Computed values

| Compound | Space group | System | Method | Remark | Change in formation energy at -2% biaxial strain in the (111) plane in the most favourable orientation [meV] |
|---|---|---|---|---|---|
| Au (gold) | Fm-3m, cubic | phosphorus at a substitutional site (PAu) | DFT (PBEsol) | it may have changed its form; this method missed its lab check | -64 |